With r2SCAN, we obtain for an interstitial H atom adjacent to a Ta-on-Hf substitution in ZrHfO₄ (Pc) (polar orthorhombic phase, Hf and Zr in alternate (001) planes, charge -1, C1 symmetry) a bond length H-Ta (at the defect) of 1.818 Å and a net spin moment of 1 μB.
Calculations on the reaction Zn-O-H* + ZnEt2 → Zn-O-ZnEt* + C2H6 (next cycle's ligand exchange; following O-H* + ZnMe2 → O-ZnMe* + CH4 and then O-ZnMe* + H2O → O-Zn(OH)* + CH4; the grafted Zn is bonded to one O and one OH of the surface) on α-cristobalite SiO2(101) with 4.9 single silanols per nm² (1.63 nm² cell) with HSE06-D3(BJ)//r²SCAN+rVV10 (remark: the reference surface relaxed to a lower form) yield a lowest unoccupied level of the slab (after the step, with any gaseous product gone, relative to vacuum) of -1.52 eV.
Calculations on a C atom (bonded to 2 F and C; one of 2 alike) of intact adsorbed hexafluorobutadiene on bare anatase-phase TiO₂ (101) substrate (coverage 0.86 per nm²) with r²SCAN+rVV10 (remark: at best metastable, as a reacted form is lower) yield a bond length C-F of 1.30 Å, a bond length C-C of 1.33 Å and a height above the adsorbate-free surface's top heavy atom of 2.5 Å.
With r2SCAN, we obtain for an In atom (bonded to 4 O and 1 H; to 5 O without the defect; 1.83 Å from the defect) at an O vacancy holding one H (charge +1; as H on metal; the missing O was bonded to 1 In and 3 Zn; nearest metals In at 1.8 Å, Zn at 2.1 Å, Zn at 2.2 Å, Zn at 2.2 Å and In at 3.3 Å) in amorphous In-Zn oxide (In:Zn = 1:3) (remark: not checked against measurements; a learned potential made the glass; without the cell's charged background, about 0.2 eV higher per unit of positive charge; with the core hole its sign may differ) an initial-state In 1s binding-energy shift (relative to its element's mean in the defect-free film) of 0.06 eV and an initial-state In 1s binding-energy shift (relative to the same atom without the defect) of 0.60 eV.
With r2SCAN, we obtain for an O atom (bonded to 3 In and 1 Zn; 3.86 Å from the defect) at interstitial H (charge +1; as a hydroxyl; nearest metals Zn at 2.5 Å, In at 2.6 Å, In at 2.7 Å, In at 2.9 Å and In at 3.1 Å) in a-InZnO (In:Zn = 5:1) (remark: such values missed their lab check; a learned potential made the glass) a quadrupole coupling C_Q of ¹⁷O of -3.12 MHz and a field-gradient asymmetry η of 0.81.
With HSE06, we obtain for an interstitial H atom adjacent to a N-on-O substitution in o-HfO₂ (Pca2₁) (charge -1, spin 1/2, on the O site with 3 Hf at a mean 2.10 Å, about C1 symmetry, nucleus: Hf with 7 O at 2.06 to 2.26 Å, with the most spin) (remark: hardly checked against measurements for such a metal; this charge is never the stable one; the electron may be partly the host's own; the orbital term is left out, and may be large; the isotropic part lacks core polarization) an isotropic ¹⁷⁷Hf hyperfine coupling a of -4.68 MHz and an axial ¹⁷⁷Hf hyperfine coupling b (A∥ = a + 2b) of 9.27 MHz.
Calculations on the SiCl(CH₂)(CH₃)₂ + NH₃ abstraction channel of the gas-phase SiCl(CH₃)₃ + NH₂ reaction with transition-state theory with Eckart tunneling on PBE0-D3(BJ)//ωB97X-D3(BJ) yield a log10 of the rate constant in cm³ molecule⁻¹ s⁻¹ (100 °C, high-pressure limit) of -14.9, a log10 of the rate constant in cm³ molecule⁻¹ s⁻¹ (200 °C, high-pressure limit) of -14.6, a log10 of the rate constant in cm³ molecule⁻¹ s⁻¹ (300 °C, high-pressure limit) of -14.3 and a log10 of the rate constant in cm³ molecule⁻¹ s⁻¹ (400 °C, high-pressure limit) of -14.1.
Calculations on the reaction SiCl3I* → SiCl3* + I* on Si/Ti-terminated Ti5Si3(0001) with RPBE//rev-vdW-DF2 (remark: not checked against measurements; the program warned about an electronic state) yield a reaction energy (each species adsorbed separately) of -2.28 eV.
With r²SCAN ΔSCF on r²SCAN+rVV10 geometries, we obtain for a Si atom (bonded to H and 3 Cl) of intact adsorbed SiHCl3 on bare Rh(111) (coverage 1.01 per nm²) (remark: its lab check passed, but had no case like this; at best metastable, as a reacted form is lower) a core-level Si 2p3/2 binding energy (from the Fermi level, calibrated to one measured line) of 103.11 eV.
With r²SCAN+rVV10, we obtain for sulfur-substituted Zn₀.₆₇Mg₀.₃₃O in the wurtzite structure at an anion-site concentration of 8.33% (stress-free, one quasi-random Zn32Mg16O44S4 cell) a mean Born effective charge of Zn (perpendicular to c) of 2.00 e, a mean Born effective charge of Zn (along c) of 2.07 e, a mean Born effective charge of Mg (perpendicular to c) of 1.93 e, a mean Born effective charge of Mg (along c) of 2.02 e, a mean Born effective charge of S (perpendicular to c) of -1.45 e and a mean Born effective charge of S (along c) of -1.71 e.
Calculations on interstitial H at the 30° Shockley partial in C (Fd-3m) (Burgers vector 1/6⟨112⟩, line along ⟨110⟩, glide plane (111), core structure: glide set, with its core atoms paired along the line, one defect per 10.1 Å of line) with r2SCAN yield a distance from H to its nearest atom (at the core, charge 0) of 1.05 Å, a Löwdin charge of H (at the core, charge 0) of 0.19 e, a distance of its best site from the core's centre (charge 0) of 0.9 Å and an excess Voronoi volume of its best site in the clean core (charge 0) of 5.3 %.
With r2SCAN, we obtain for a Zn atom (bonded to 3 O and 1 H; to 4 O without the defect; 1.69 Å from the defect) at an O vacancy holding two H (charge 0; as two H on metals; the missing O was bonded to 4 Zn; nearest metals Zn at 1.7 Å, Zn at 2.0 Å, Zn at 2.1 Å, Zn at 2.6 Å and In at 3.1 Å) in a-InZnO (In:Zn = 1:5) (remark: not checked against measurements; a learned potential made the glass; with the core hole its sign may differ) an initial-state Zn 1s binding-energy shift (relative to its element's mean in the defect-free film) of 0.18 eV and an initial-state Zn 1s binding-energy shift (relative to the same atom without the defect) of -0.03 eV.
Calculations on Re diffusing interstitially in TaN (P-62m) with r2SCAN yield a Bader charge of Re (in the lowest state) of -0.63 e, a magnetic moment of Re (in the lowest state) of 0 μB, a relaxation volume (in the lowest state) of 21.4 Å³, a shortest Re-N distance (in the lowest state) of 2.15 Å and a shortest Re-Ta distance (in the lowest state) of 2.33 Å.
Calculations on Be on B's site next to a vacancy of N in h-BN (P63/mmc) (at the measured lattice, charge -1, spin 1/2, about C2v symmetry, nucleus: N with 3 B at 1.46 to 1.52 Å, 1.52 Å from the atom with the most spin, mean of 2 alike) with HSE06 yield a net p spin on the atom (in its PAW sphere) of -0.001 electrons.
With transition-state theory on PBEsol with r²SCAN+rVV10's prefactor, we obtain for a single Fe adatom on clean GaN(10-10) (remark: the same calculation in r2SCAN+rVV10 missed its lab check on barriers; the adatom is metastable, as it's lower once it enters or rearranges the surface) a rate per path of hopping in the easiest direction (25 °C) of 8.2e+07 s⁻¹, a rate per path of hopping in the easiest direction (100 °C) of 6.6e+08 s⁻¹, a rate per path of hopping in the easiest direction (250 °C) of 7.2e+09 s⁻¹ and a rate per path of hopping in the easiest direction (400 °C) of 2.7e+10 s⁻¹.
With r2SCAN, we obtain for a Cr-on-Ga substitution in GaAs (in its lowest form at each charge) a transition level above valence band (0/-1) of 0.66 eV, a pressure coefficient of the transition level's height above the valence band (0/-1) of 13 meV/GPa and a pressure coefficient of the transition level's depth below the conduction band (0/-1) of 97 meV/GPa. As measured, GaAs (F-43m) has a defect level above the valence band of 780 meV (for Cr, acceptor, hole trap HB1, Cr-related).
With r²SCAN on HSE06 geometries, we obtain for a Si-on-Al substitution adjacent to a Mg-on-Al substitution in theta-Al₂O₃ (charge +1, spin 1/2, on the Al site with 4 O at a mean 1.77 Å and the Al site with 6 O at a mean 1.93 Å, about C1 symmetry, nucleus: O with 3 Al at 1.77 to 1.88 Å, 2.6 Å from the atom with the most spin) (remark: HSE06, which gave the structure, may spread the hole too far) a quadrupole coupling eQVzz/h of ¹⁷O of 3.33 MHz and a net spin on the atom (in its Voronoi cell) of 0.081 electrons.
Calculations on a gain peak (mostly the antisymmetric C-H stretch of CH3 bonded to C; the higher in wavenumber of 2 such) in the infrared difference spectrum (after less before, reacting groups only, field normal to the surface, 20 cm-1 line width) of the step ZnEt2 → ZnEt* + Et* on Ru(0001) (clean) (1.0 nm² cell) with r²SCAN+rVV10 (remark: not checked against measurements; the product may have lower forms) yield an infrared intensity gained (per cell, as that of one line of the same height) of 3.7 km/mol.
Calculations on hexagonal GaN (P63mc) with Hg substituting for 2.78% of the Ga atoms (1.2×10²¹ cm⁻³) (periodic array of neutral dopants, at the undoped r2SCAN lattice, no spin-orbit coupling) with TASK on r²SCAN geometries (remark: not checked against measurements; its carriers are neither clearly free nor bound) yield a shift of the conduction band edge on doping (aligned at the host's cores) of -0.061 eV, a spectral weight kept by the conduction band edge of 98 %, a share of the conduction band edge on Hg of 3.3 % and a spin splitting of the conduction band edge (minority minus majority) of 0.036 eV.
Calculations on an O atom (bonded to W) of intact adsorbed WOCl4 on Ir(111)-(2×2)-O (θ = 1/4, fcc sites) (coverage 0.98 per nm²) with PBEsol ΔSCF on r²SCAN+rVV10 geometries (remark: its lab check passed, but had no case like this; partly dissociated, with a bond stretched by over 18%; at best metastable, as a reacted form is lower; a bond of the surface opens) yield a core-level O 1s binding energy (from the Fermi level, calibrated to one measured line) of 529.95 eV.
With r²SCAN+rVV10, we obtain for a bilayer of GaSe-type Ga2SSe (Se-Ga-Ga-S from the bottom) on ZrS2 sliding from AbC AccA to AbC BaaB stacking (sites lettered from the bottom, anions in capitals, strained to a common lattice) (remark: not checked against measurements) a lattice constant of 3.670 Å, a biaxial strain of the ZrS2 layer of -0.18 %, a biaxial strain of the GaSe-type Ga2SSe (Se-Ga-Ga-S from the bottom) layer of 0.16 %, a magnitude of the electrostatic potential step across a lone GaSe-type Ga2SSe layer on this lattice of 0.215 V, a change in the electrostatic potential step (vacuum above minus below) of -66.5 mV and a switchable 2D polarization (half the magnitude of the change in the vertical dipole per area) of 0.294 pC/m.
With r²SCAN-D4//ωB97X-D3(BJ), we obtain for the gas-phase abstraction Cu(P(CH3)3)Cp + CH3 → Cu(P(CH2)(CH3)2)Cp + CH4 (remark: the same calculation in ωB97M-V missed its lab check on transition metals' reaction enthalpies) a reaction enthalpy at 298 K of -24.3 kJ/mol.
With HSE06+D3(BJ), we obtain for tungsten on the hafnium site near the a-HfO₂/1L-WSe₂ interface (2.7 Å into the amorphous HfO2 from interface 1, at a site bonded to 7 O) (remark: one site in one model; this method missed its lab check) an isotropic W-183 hyperfine coupling of the atom with the most spin (charge state +1) of -99.0 MHz.
Calculations on the reaction Hf(CH3)(NH3)Cp2* → Hf(CH3)Cp2* + NH3* on Hf/N-terminated HfN(100) with harmonic transition-state theory on optB88-vdW//rev-vdW-DF2 (remark: the same calculation in rev-vdW-DF2 missed its lab check on barriers) yield a log10 of the forward rate constant in s⁻¹ (200 °C) of 9.4, a log10 of the forward rate constant in s⁻¹ (300 °C) of 10.1, a log10 of the forward rate constant in s⁻¹ (400 °C) of 10.7 and a log10 of the backward rate constant in s⁻¹ (300 °C, per site at unit coverages) of -1.0.